Simulation summary

1. CdSiN$_{2}$ (space group I$\bar{4}$2d): DD-RSH-CAM theoretical minimum direct band gap 4.133 eV